[r2SCAN meta-GGA] MgNb3Se6 (No. 182): reflectance (450 nm) = 43 %, reflectance (550 nm) = 37 %, reflectance (633 nm) = 38 %, reflectance (650 nm) = 38 %
[r2SCAN meta-GGA] La3Rh3Ga2 (No. 63): reflectance (450 nm) = 54 %, reflectance (550 nm) = 52 %, reflectance (633 nm) = 53 %, reflectance (650 nm) = 54 %
[r2SCAN meta-GGA] LaRhGa6 (No. 123): reflectance (450 nm) = 53 %, reflectance (550 nm) = 54 %, reflectance (633 nm) = 58 %, reflectance (650 nm) = 58 %
[r2SCAN meta-GGA] Ca3Pt8Ge (No. 160): reflectance (450 nm) = 54 %, reflectance (550 nm) = 56 %, reflectance (633 nm) = 57 %, reflectance (650 nm) = 57 %
[r2SCAN meta-GGA] MgHfNiCu (No. 216): reflectance (450 nm) = 42 %, reflectance (550 nm) = 44 %, reflectance (633 nm) = 43 %, reflectance (650 nm) = 43 %
[r2SCAN meta-GGA] La2Au3SnGe4 (No. 115): reflectance (450 nm) = 57 %, reflectance (550 nm) = 58 %, reflectance (633 nm) = 61 %, reflectance (650 nm) = 61 %
[r2SCAN meta-GGA] SrRh2Zn2 (No. 139): reflectance (450 nm) = 46 %, reflectance (550 nm) = 54 %, reflectance (633 nm) = 60 %, reflectance (650 nm) = 60 %
[r2SCAN meta-GGA] Sc3RhC4 (No. 12): reflectance (450 nm) = 40 %, reflectance (550 nm) = 46 %, reflectance (633 nm) = 43 %, reflectance (650 nm) = 42 %